| crystal | case | theory | remark | result |
|---|---|---|---|---|
| gaseous InS | name: indium monosulfide | CCSD(T)//ωB97X-D3(BJ) | not checked against measurements | vertical ionization energy 8.81 eV; adiabatic ionization energy 8.29 eV; vertical electron affinity 2.65 eV; adiabatic electron affinity 2.67 eV; anion vertical detachment energy 2.68 eV |
| O vacancy with added H near the amorphous Al<sub>2</sub>O<sub>3</sub>/amorphous In<sub>3</sub>GaZn<sub>2</sub>O<sub>8</sub> interface | 1.3 angstroms inside the Al<sub>2</sub>O<sub>3</sub> (amorphous) from interface 1 | HSE06 | one site in one model; a nearby site is lower; a lower state of another sort isn't counted; a lower structure may be missing; the passivant doesn't stay bonded at the defect; binding against interstitial H probably comes from the glass's unlike sites, not an attraction; includes a wider rearrangement of the stack; its depth differs with its charge; not checked against measurements | binding energy (positive if bound) relative to interstitial H 5.8 Å into the amorphous Al2O3 (Fermi level at mid-gap of amorphous In3GaZn2O8) 1.22 eV |
| C40 Ge<sub>2</sub>Ta | r2SCAN-optimized geometry | r2SCAN | - | ballistic conductance per area (across the (0001) plane) 0.389 ×10¹⁵ S/m²; ballistic conductance per area (across the (10-10) plane) 0.432 ×10¹⁵ S/m²; ballistic conductance per area (across the (11-20) plane) 0.448 ×10¹⁵ S/m²; ballistic conductance per area (across the (10-11) plane) 0.441 ×10¹⁵ S/m² |
| otherwise H-passivated Si(001)-2×1 surface | reaction GeCl4(g) → GeCl3* + Cl* (dissociative adsorption) at the two atoms of one dimer (bare Ge and bare Ge), A = 2.36 nm² per surface cell | r2SCAN+rVV10 | - | Ge-Ge distance at the transition state (a bond that the reaction forms) 3.40 Å; Cl-Ge distance at the transition state (a bond that the reaction forms) 2.57 Å; Ge-Cl distance at the transition state (a bond that the reaction breaks) 2.24 Å; lower bound on the transition state's imaginary frequency 87 cm-1 |